- fully strained (unrelaxed in-plane) epitaxial Ru layer on V(100): PBEsol (remark: the same calculation in r2SCAN+rVV10 missed its lab check on wetting) energy per atom to add monolayer 1 from the unstrained bulk metal (negative if it wets) -0.67 eV, energy per atom to add monolayer 2 from the unstrained bulk metal 1.08 eV, energy per atom to add monolayer 3 from the unstrained bulk metal 0.24 eV, change in surface energy from the first monolayer, against the bulk metal -1.22 J/m², binding energy per atom of the first monolayer against free atoms (positive if bound) 8.44 eV, energy per atom to bury the first monolayer under the substrate's top layer 0.06 eV
- amorphous C96H54 (a-C:H, [H] = 36 at.%), one CO2 molecule, at the top of the barrier in one periodic cell's bottleneck, closest contact 1.78 Å between C of the gas and H of the glass, opening centred 1.74 Å from the nearest atom of the undisturbed structure: r²SCAN+rVV10 (remark: the glass is a bond-switching model; for the intact gas, which may also react with the glass) harmonic wavenumber of the guest with the glass held still (7th highest mode) 240 cm-1, harmonic wavenumber of the guest with the glass held still (8th highest mode) 190 cm-1
- beta-gallium oxide, Ag dopant on a Ga site, Ga site, CN = 6 (O), d_avg = 2.00 Å, M = 2 μB (q = 0), 1 μB (q = -1): DD-r²SCAN (remark: from an extrapolated curve; such barriers missed their lab check, and real ones can be far lower) classical capture barrier from the configuration-coordinate curves (electron capture at charge 0) 0.67 eV
- Mo (molybdenum) [#229], under uniaxial tension along [100], all other stress components relaxed: RPBE (remark: not checked against measurements) engineering tensile strain at the peak stress 12.5 %